{"formula": "ZrHf5B3N2", "sg": "P1, No. 1", "xc": "GGA-PBEsol", "density of states within about 0.4 eV of the Fermi energy [states/eV per atom]": 0.399, "E_mix (ref. Zr6B3N2 and Hf6B3N2, both C2/m) [meV/atom]": 0.272}